Computed values

Q: What does LC-ωPBE-D3(BJ)/SMD//B3LYP-D4 with no outer waters give for the solution-phase equilibrium CH₂N₅⁻ + [Ni(H₂O)₆]²⁺ ⇌ [Ni(CH₂N₅)(H₂O)₅]⁺ + H₂O (solvent: water) (ligand, in any protonation state: 5-aminotetrazolate) (remark: the same calculation in ωB97M-V/SMD missed its lab check; the method's mean absolute error on like measurements is 8.8 log units)?
A: The base-10 logarithm of the binding constant K at 25 °C is 7.7.

Task: estimate the r2SCAN-D4/SMD//B3LYP-D4 with no outer waters result for the substitution of NH₃ for H₂O in aqueous [Ni(NH₃)₄(H₂O)₂]²⁺ to form [Ni(NH₃)₅(H₂O)]²⁺ (remark: the same calculation in ωB97M-V/SMD missed its lab check; the method's mean absolute error on like measurements is 8.8 log units).
Answer: base-10 logarithm of the binding constant K at 25 °C 3.5

Q: What does ωB97M-V/C-PCM//B3LYP-D4 with no outer waters give for the stepwise complex formation reaction [AlF(H₂O)₅]²⁺ + F⁻ ⇌ [AlF₂(H₂O)₄]⁺ + H₂O in aqueous medium (remark: the same calculation in ωB97M-V/SMD missed its lab check)?
A: The base-10 logarithm of the binding constant K at 25 °C is 29.0.

Task: estimate the LC-ωPBE-D3(BJ)/SMD//B3LYP-D4 with no outer waters result for the stepwise complex formation reaction [Co(H₂O)₆]²⁺ + Br⁻ ⇌ [CoBr(H₂O)₅]⁺ + H₂O in aqueous medium (remark: the same calculation in ωB97M-V/SMD missed its lab check; the method's mean absolute error on like measurements is 8.8 log units).
Answer: base-10 logarithm of the binding constant K at 25 °C 6.0

Task: estimate the PBE0-D3(BJ)/SMD//B3LYP-D4 with no outer waters result for the aqueous equilibrium [GaCl5]²⁻ + Cl⁻ ⇌ [GaCl6]³⁻ (remark: the same calculation in ωB97M-V/SMD missed its lab check; the method's mean absolute error on like measurements is 8.8 log units).
Answer: base-10 logarithm of the binding constant K at 25 °C -10.4

Task: estimate the r2SCAN-D4/SMD//B3LYP-D4 with 12 explicit outer waters result for the solution-phase equilibrium C₂H₃O₂⁻ + [Ce(C₂H₃O₂)(H₂O)₇]²⁺ ⇌ [Ce(C₂H₃O₂)₂(H₂O)₆]⁺ + H₂O (solvent: water) (ligand, in any protonation state: acetate) (remark: the same calculation in ωB97M-V/SMD missed its lab check; the method's mean absolute error on like measurements is 1.9 log units; Ce's f orbital was held fixed, which can move it by several kJ/mol).
Answer: base-10 logarithm of the binding constant K at 25 °C 2.8

Q: What does ωB97M-V/C-PCM//B3LYP-D4 with no outer waters give for the binding of Cl⁻ to [MnCl₂(H₂O)₄] in water to give [MnCl₃(H₂O)₂]⁻ and 2 H₂O (remark: the same calculation in ωB97M-V/SMD missed its lab check)?
A: The base-10 logarithm of the binding constant K at 25 °C is 3.0.

Task: estimate the r2SCAN-D4/SMD//B3LYP-D4 with 12 explicit outer waters result for the solution-phase equilibrium H₃SiO₄⁻ + [Zn(H₂O)₆]²⁺ ⇌ [Zn(H₃SiO₄)(H₂O)₅]⁺ + H₂O (solvent: water) (ligand, in any protonation state: silicate) (remark: the same calculation in ωB97M-V/SMD missed its lab check; the method's mean absolute error on like measurements is 1.9 log units).
Answer: base-10 logarithm of the binding constant K at 25 °C 3.1

Task: estimate the LC-ωPBE-D3(BJ)/SMD//B3LYP-D4 with no outer waters result for the displacement of one H₂O from aqueous [Cr(H₂O)₆]³⁺ by HPO₄²⁻ to form [Cr(HPO₄)(H₂O)₅]⁺ (ligand, in any protonation state: phosphate) (remark: the same calculation in ωB97M-V/SMD missed its lab check; the method's mean absolute error on like measurements is 8.8 log units).
Answer: base-10 logarithm of the binding constant K at 25 °C 26.1

Q: What does r2SCAN-D4/SMD//B3LYP-D4 with 12 explicit outer waters give for the aqueous equilibrium [Fe(H2O)6]²⁺ + C2H7NO ⇌ [Fe(C2H7NO)(H2O)4]²⁺ + 2 H2O (ligand, in any protonation state: ethanolamine) (remark: the same calculation in ωB97M-V/SMD missed its lab check; the method's mean absolute error on like measurements is 1.9 log units)?
A: The base-10 logarithm of the binding constant K at 25 °C is 5.4.

Task: estimate the PBE0-D3(BJ)/SMD//B3LYP-D4 with 12 explicit outer waters result for the solution-phase equilibrium C₂H₄NO₂⁻ + [Ba(H₂O)₉]²⁺ ⇌ [Ba(C₂H₄NO₂)(H₂O)₈]⁺ + H₂O (solvent: water) (ligand, in any protonation state: glycinate) (remark: the same calculation in ωB97M-V/SMD missed its lab check; the method's mean absolute error on like measurements is 2.2 log units).
Answer: base-10 logarithm of the binding constant K at 25 °C -0.1

Task: estimate the LC-ωPBE-D3(BJ)/SMD//B3LYP-D4 with no outer waters result for the reaction [Pb(H₂O)₆]²⁺ + C₂H₆O₇P₂²⁻ ⇌ [Pb(C₂H₆O₇P₂)(H₂O)₃] + 3 H₂O in aqueous solution (ligand, in any protonation state: 1-hydroxyethane-1,1-diphosphonate) (remark: the same calculation in ωB97M-V/SMD missed its lab check; the method's mean absolute error on like measurements is 8.8 log units).
Answer: base-10 logarithm of the binding constant K at 25 °C 15.7

Q: What does ωB97M-V/C-PCM//B3LYP-D4 with no outer waters give for the aqueous equilibrium [Ga(NH3)5(H2O)]³⁺ + NH3 ⇌ [Ga(NH3)6]³⁺ + H2O (remark: the same calculation in ωB97M-V/SMD missed its lab check)?
A: The base-10 logarithm of the binding constant K at 25 °C is 4.3.

Task: estimate the ωB97M-V/SMD//B3LYP-D4 with no outer waters result for the aqueous equilibrium [TaF6]⁻ + F⁻ ⇌ [TaF7]²⁻ (remark: this method missed its lab check; the method's mean absolute error on like measurements is 8.1 log units).
Answer: base-10 logarithm of the binding constant K at 25 °C 8.5 and ΔG°_rxn(25 °C) -48.6 kJ/mol

Task: estimate the PBE0-D3(BJ)/SMD//B3LYP-D4 with no outer waters result for the aqueous equilibrium [Zn(H2O)6]²⁺ + CHO2⁻ ⇌ [Zn(CHO2)(H2O)5]⁺ + H2O (ligand, in any protonation state: formate) (remark: the same calculation in ωB97M-V/SMD missed its lab check; the method's mean absolute error on like measurements is 8.8 log units).
Answer: base-10 logarithm of the binding constant K at 25 °C 6.1

Q: What does ωB97M-V/SMD//B3LYP-D4 with no outer waters give for the solution-phase equilibrium C₂H₃N₄⁻ + [Zn(H₂O)₆]²⁺ ⇌ [Zn(C₂H₃N₄)(H₂O)₅]⁺ + H₂O (solvent: water) (ligand, in any protonation state: 3-amino-1,2,4-triazole) (remark: this method missed its lab check; the method's mean absolute error on like measurements is 8.1 log units)?
A: The base-10 logarithm of the binding constant K at 25 °C is 8.7 and the ΔG°_rxn(25 °C) is -49.4 kJ/mol.